[SevenNet-l3i5 (machine-learned potential)] NbTa2Ru3 (space group #65) (remark: doubtful: the cell and its end members may not have kept one structure): ΔH_mix relative to NbTa5 (Cmmm) and NbRu5 (Cmmm) = -260.5 meV/atom